At the r2SCAN on HSE06 geometries level, W on Ga's site in beta-Ga2O3 (C2/m) (charge 0, spin 3/2, on the Ga site with 6 O at a mean 2.00 Å, about Cs symmetry, nucleus: Ga with 6 O at 1.93 to 2.09 Å, 3.13 Å from the atom with the most spin, mean of 2 alike) (remark: the isotropic part lacks core polarization; in a test radical the isotropic part was over 25% off the all-electron value) shows a ⁶⁹Ga isotropic hyperfine coupling of 77.0 MHz and a b(⁶⁹Ga) (axial hf term, A∥ = a + 2b) of 0.75 MHz.
At the HSE06 level, substitutional Cd on the Ga site next to substitutional As on the N site in GaN (gallium nitride) (charge 0, spin 1/2, about Cs symmetry, nucleus: Ga with 4 N at 1.91 to 1.97 Å, 3.31 Å from the atom with the most spin) (remark: the isotropic part lacks core polarization) shows a ⁶⁹Ga isotropic hyperfine coupling of -10.7 MHz and a b(⁶⁹Ga) (axial hf term, A∥ = a + 2b) of 0.33 MHz.